DFT results

harmonic transition-state theory on optB88-vdW//rev-vdW-DF2 predicts that the reaction Ta(CH3)3Cl* + AlH(CH3)2Cl* → Ta(CH3)4Cl* + AlH(CH3)Cl* on the Al-terminated Al3Ta(110) surface (remark: the same calculation in rev-vdW-DF2 missed its lab check on barriers; close to its periodic image, so may depend on the cell's size) has a log10 k_fwd (s⁻¹ per site, unit coverages) at 200 °C of -10.0, a log10 k_fwd (s⁻¹ per site, unit coverages) at 300 °C of -6.3, a log10 k_fwd (s⁻¹ per site, unit coverages) at 400 °C of -3.7 and a common logarithm of the rate constant of the back reaction in s⁻¹ per site, at 300 °C and unit coverages of 1.9.
harmonic transition-state theory on r2SCAN+rVV10//rev-vdW-DF2 predicts that the decomposition of surface-bound CH3CH2OH to surface-bound CH3CHOH and hydrogen adatom on Ru(0001) (remark: the same calculation in rev-vdW-DF2 missed its lab check on barriers) has a log10(k_f/s⁻¹) at 200 °C of 6.9, a log10(k_f/s⁻¹) at 300 °C of 7.9, a log10(k_f/s⁻¹) at 400 °C of 8.5, a common logarithm of the rate constant of the back reaction in s⁻¹ per site, at 300 °C and unit coverages of 5.0 and a log10 of the reactive sticking coefficient at 300 °C of -0.3.
harmonic transition-state theory on rev-vdW-DF2 predicts that the decomposition of surface-bound HCOOH to surface-bound HCOO and hydrogen adatom on Ir(111) (remark: this method missed its lab check on barriers) has a log10(k_f/s⁻¹) at 200 °C of 10.0, a log10(k_f/s⁻¹) at 300 °C of 10.5, a log10(k_f/s⁻¹) at 400 °C of 10.9, a common logarithm of the rate constant of the back reaction in s⁻¹ per site, at 300 °C and unit coverages of 5.1 and a log10 of the reactive sticking coefficient at 300 °C of -0.3.
harmonic transition-state theory on optB88-vdW//rev-vdW-DF2 gives scission of surface-bound Al(CH3)3 into surface-bound Al(CH3)2 and CH3 on Mo(111) (remark: the same calculation in rev-vdW-DF2 missed its lab check on barriers) a log10(k_f/s⁻¹) at 200 °C of 8.0, a log10(k_f/s⁻¹) at 300 °C of 8.8, a log10(k_f/s⁻¹) at 400 °C of 9.4, a common logarithm of the rate constant of the back reaction in s⁻¹ per site, at 300 °C and unit coverages of 8.7 and a log10 of the reactive sticking coefficient at 300 °C of 0.0.
harmonic transition-state theory on optB88-vdW//rev-vdW-DF2 predicts that the surface reaction NH_ads + O_ads → OH_ads + N_ads on Rh(211) (remark: the same calculation in rev-vdW-DF2 missed its lab check on barriers) has a log10 k_fwd (s⁻¹ per site, unit coverages) at 200 °C of 7.4, a log10 k_fwd (s⁻¹ per site, unit coverages) at 300 °C of 8.3, a log10 k_fwd (s⁻¹ per site, unit coverages) at 400 °C of 9.0 and a common logarithm of the rate constant of the back reaction in s⁻¹ per site, at 300 °C and unit coverages of 6.1.
harmonic transition-state theory on r2SCAN+rVV10//rev-vdW-DF2 predicts that the reaction CNH* → NH* + C* on Ni/Si-terminated NiSi(010) (axes b < a < c) (remark: the same calculation in rev-vdW-DF2 missed its lab check on barriers) has a log10(k_f/s⁻¹) at 200 °C of 1.4, a log10(k_f/s⁻¹) at 300 °C of 3.5, a log10(k_f/s⁻¹) at 400 °C of 4.9 and a common logarithm of the rate constant of the back reaction in s⁻¹ per site, at 300 °C and unit coverages of -4.8.
harmonic transition-state theory on r2SCAN+rVV10//rev-vdW-DF2 gives the dissociation of adsorbed Al(N(CH3)2)2F into adsorbed Al(N(CH3)2)F and N(CH3)2 on Al/Ir-terminated IrAl(110) (remark: the same calculation in rev-vdW-DF2 missed its lab check on barriers) a log10(k_f/s⁻¹) at 200 °C of 4.7, a log10(k_f/s⁻¹) at 300 °C of 6.2, a log10(k_f/s⁻¹) at 400 °C of 7.3, a common logarithm of the rate constant of the back reaction in s⁻¹ per site, at 300 °C and unit coverages of 6.1 and a log10 of the reactive sticking coefficient at 300 °C of 0.0.
harmonic transition-state theory on RPBE//rev-vdW-DF2 predicts that the reaction WO2Cl2* + Al* → WO2Cl* + AlCl* on the W(110) surface (remark: a pose with a barely broken bond is lower; the barrier may be too low, as DFT didn't follow the whole path) has a log10 k_fwd (s⁻¹ per site, unit coverages) at 200 °C of 11.7, a log10 k_fwd (s⁻¹ per site, unit coverages) at 300 °C of 11.9 and a log10 k_fwd (s⁻¹ per site, unit coverages) at 400 °C of 12.1.
harmonic transition-state theory on rev-vdW-DF2 predicts that splitting of chemisorbed CHNH2 into adsorbed CNH2 and a hydrogen adatom on Si-terminated TaSi2(10-12) (remark: this method missed its lab check on barriers; the surface itself rearranges) has a log10(k_f/s⁻¹) at 200 °C of 5.2, a log10(k_f/s⁻¹) at 300 °C of 6.6, a log10(k_f/s⁻¹) at 400 °C of 7.6 and a common logarithm of the rate constant of the back reaction in s⁻¹ per site, at 300 °C and unit coverages of 5.4.
harmonic transition-state theory on RPBE//rev-vdW-DF2 predicts that hydrogen transfer from adsorbed NH2NH to the N-terminated ε-TaN(10-11) surface to form adsorbed NHNH has a log10(k_f/s⁻¹) at 200 °C of 8.5, a log10(k_f/s⁻¹) at 300 °C of 9.3, a log10(k_f/s⁻¹) at 400 °C of 9.8 and a common logarithm of the rate constant of the back reaction in s⁻¹ per site, at 300 °C and unit coverages of -4.8.
harmonic transition-state theory on optB88-vdW//rev-vdW-DF2 gives SiH2F2* ⟶ SiHF2* + H* at the Ni-terminated (100) facet of δ-phase Ni2Si (lattice constants b < a < c) (remark: the same calculation in rev-vdW-DF2 missed its lab check on barriers; it probably has a faster way to split) a log10(k_f/s⁻¹) at 200 °C of 12.2, a log10(k_f/s⁻¹) at 300 °C of 12.4, a log10(k_f/s⁻¹) at 400 °C of 12.5, a common logarithm of the rate constant of the back reaction in s⁻¹ per site, at 300 °C and unit coverages of 12.5 and a log10 of the reactive sticking coefficient at 300 °C of 0.0.
harmonic transition-state theory on rev-vdW-DF2 gives the bond-breaking step that turns adsorbed AlH2(CH3) into adsorbed AlH(CH3) plus hydrogen adatom on Al/Sc-terminated Al3Sc(111) (remark: this method missed its lab check on barriers) a log10(k_f/s⁻¹) at 200 °C of 13.0, a log10(k_f/s⁻¹) at 300 °C of 13.0, a log10(k_f/s⁻¹) at 400 °C of 13.0, a common logarithm of the rate constant of the back reaction in s⁻¹ per site, at 300 °C and unit coverages of 10.1 and a log10 of the reactive sticking coefficient at 300 °C of 0.0.